First-principles data

- indium interstitial in amorphous Zn2SiO4, q = +3, average of the lowest-energy sites of the cells: r²SCAN (remark: this method missed its lab check; a learned potential made the glass) nearest-neighbour distance from In 2.05 angstrom
- Si (elemental silicon) (Fd-3m), In on Si's site at the Frank partial of vacancy type, Burgers vector 1/3⟨111⟩, line along ⟨110⟩, fault plane (111), core structure: 5/7 ring, with every atom fourfold, one defect per 15.4 Å of line: r²SCAN nearest-neighbour distance of In in the bulk, charge state -1 2.51 angstrom, Lowdin charge of In, bulk defect in charge state -1 -0.07 e